DFT results

| Formula | Symmetry | Case | Theory | Remark | Result | experiment |
|---|---|---|---|---|---|---|
| Mn₂AlO₆ (101̄0) surface | P3̄1m, no. 162 | film thickness 8.1 Å | r2SCAN | - | work function 6.4 eV | - |
| B1 MgSe | - | Bi_Mg, 1 in every 16 substituted | SOGGA | - | calculated width of the largest electronic gap close to EF 1.767 eV; calculated highest occupied to lowest unoccupied eigenvalue gap 0.000 eV | undoped MgSe (zinc blende, F-43m): band gap 4.05 eV (300 K) |
| Mn₂Ag₂AlS₆ (110) surface | C2/m, no. 12 | film thickness 9.7 Å | HSEsol | doubtful: it includes the strain energy of another functional's geometry | surface energy σ 0.5 J/m² | - |
| GaSn₂Sb (110) surface | I4̄2d, no. 122 | film thickness 9.0 Å | PBEsol | - | surface energy σ 0.6 J/m² | - |
| TiTa (110) surface | P4/mmm, no. 123 | film thickness 8.2 Å | HSE03 | - | average DOS within approximately ±0.2 eV of the Fermi level 0.879 states/eV per atom | - |
| BaRhO₆I | P312, no. 149 | - | PBEsol | doubtful | electron effective mass m* 1.24 m_0 | - |
| rock-salt ScAs | Fm-3m | (001) surface, 8.1 Å film | SOGGA | - | average DOS within approximately ±0.2 eV of the Fermi level 0.151 states/eV per atom | - |
| Zr₅RuCo₄ (110) surface | P4/mmm, no. 123 | film thickness 9.0 Å | r2SCAN+rVV10 | - | magnetic moment per atom 0.2 μB per atom | - |
| Sr₄Nb₃SbO₁₄ | Cm, no. 8 | - | LAK | - | calculated energy gap 2.9 eV | - |
| Co₇Ni₂ (112̄0) surface | P3̄1m, no. 162 | film thickness 8.5 Å | r2SCAN | - | average DOS within approximately ±0.2 eV of the Fermi level 0.844 states/eV per atom; degree of spin polarisation around EF -70.82 %; largest on-site spin moment 2.068 μB | - |
| Y6ZnTe2 | P-62m | S substituting for Te, 1 in 6 | BEEF-vdW | - | average DOS within approximately ±0.4 eV of the Fermi level 1.246 states/eV per atom | - |
| AuInSn (110) surface | F4̄3m, no. 216 | film thickness 11.7 Å | SCAN+rVV10 | doubtful: it includes the strain energy of another functional's geometry | surface energy σ 0.7 J/m² | - |
| Cd₃O₂S (010) surface | Cc, no. 9 | film thickness 17.0 Å | r2SCAN+rVV10 | doubtful: it includes the strain energy of another functional's geometry | surface energy σ 0.8 J/m² | - |
| La₃Sn₄Bi | I4/mcm, no. 140 | Sb_Bi, 1 in every 4 substituted | r2SCAN | - | average DOS within approximately ±0.4 eV of the Fermi level 0.528 states/eV per atom | - |
| Fe₃Al₂Si₃ | P1̄, no. 2 | - | SevenNet-0 (machine-learned potential) | - | ΔEf -0.5 eV per atom | - |
| LaBrI2 | P21/m | (010) surface, 11.4 Å film | HSE06 | - | calculated minimum direct band gap 3.457 eV | - |